DFT results

RPBE//rev-vdW-DF2 run on reaction Rh(CH2CHCHCH2)(Cp)* → Rh(CH2CHCHCH)(Cp)* + H* on Rh(111) precovered with 7.6 CO per nm², 1.57 nm² cell (remark: only an estimate, as no saddle converged) finished: energy of the transition state relative to the gas-phase reactant = 2.16 eV